DFT results

compound, space group, system, method, remark, result
monoclinic ZrO2, P21/c, "Hf on Zr's site next to Si on Zr's site, charge 0, atom: Hf with 7 O at 2.04 to 2.27 Å, part of the defect", r²SCAN, -, Hf Bader charge q (ground state) 2.65 e
m-hafnia, -, "In_{Hf}–S_{O} pair, charge -1, on the O site with 3 Hf at 2.04 to 2.14 Å, atom: Hf with 6 O at 2.04 to 2.27 Å and 1 S at 2.53 Å, 2.5 Å from the defect", r²SCAN, -, Hf Bader charge q (ground state) 2.58 e; change in Hf Bader charge relative to the perfect crystal -0.07 e
HfSiO4 (hafnium silicate), I4_1/amd, "P_{Si}–Y_{Hf} pair, in the q = -2 charge state", r²SCAN, -, net atomic charge from Bader analysis for one Hf atom 4.3 Å from the center of the defect 2.68 e; net atomic charge from Bader analysis for one O atom 4.4 Å from the center of the defect -1.51 e; net atomic charge from Bader analysis for one O atom 4.5 Å from the center of the defect -1.51 e; net atomic charge from Bader analysis for one O atom 4.6 Å from the center of the defect -1.45 e
orthorhombic Hf0.5Zr0.5O2 thin film between (111)-oriented TiN electrodes, -, Hf atom (bonded to 5 O at 2.01 to 2.20 Å and 1 Ti at 3.43 Å; 2.5 Å from the defect's centre; 2.8 Å into the orthorhombic Hf0.5Zr0.5O2 from the electrode's outer plane that the polarization points away from) at an O vacancy (1.4 Å outside the electrode's outer plane that the polarization points away from) in a stack, r²SCAN, one small model of the interface; the stack's own moments are left out, q_Bader(Hf) in the ground state 1.99 e; number of electrons gained by the core-ionized atom in bands within ~1 eV of EF 0.58